Compound	Space group	System	Theory	Remark	Result
Cs2KCdF6	No. 12	neutral Cd_i, 30 atoms per supercell	HSE06	doubtful: a missing or small moment may come from starting with too little spin, or none	D(E) averaged from about 0.4 eV below to about 0.4 eV above E_F 0.348 states/eV per atom
Sn4P5N3	No. 146	-	PBEsol	-	D(E) averaged from about 0.4 eV below to about 0.4 eV above E_F 0.249 states/eV per atom; ΔE_mix vs. Pa-3 SnN2 and Pa-3 SnP2 60.15 meV atom⁻¹